Calculated properties

r2SCAN+rVV10 predicts that PuTm2Rb3S6 in C2/m has a ΔH_f of -2.10 eV atom⁻¹.